Simulation summary

formula, symmetry, theory, B0 [GPa]
AlRuLa2O6, "Fm-3m, #225", MACE-MPA-0 (machine-learned potential), 192
BiCoTi, "F-43m, #216", MACE-MPA-0 (machine-learned potential), 150